{"formula": "Pb4Cd2Se3S3", "sg": "No. 1", "xc": "PBEsol", "remark": "doubtful", "effective mass of electrons [m_0]": 0.20}